Calculated properties

According to RPBE//rev-vdW-DF2, the elementary step Rh(cod)(ads) + O(ads) → Rh(cyclo[CCH2CH2CHCHCH2CH2CH])(ads) + OH(ads) on Rh(100) (cod: 1,5-cyclooctadiene) has an E_act vs. separately adsorbed reactants of 1.11 eV.